First-principles data

- O vacancy near the interface of amorphous Al2O3 on monolayer WSe2, d = 4.8 Å from interface 1 into a-Al2O3, local coordination 3 × Al: HSE06+D3(BJ) (remark: one site in one model; includes a wider rearrangement of the stack; a lower structure may be missing; this method missed its lab check) E(+2/0) − E_v, 1L-WSe2 1.15 eV, ε(+2/0) below the CBM of monolayer WSe2 0.60 eV, (+2/0) charge transition level above the VBM of amorphous Al2O3 3.48 eV, (+2/0) charge transition level below the CBM of amorphous Al2O3 1.96 eV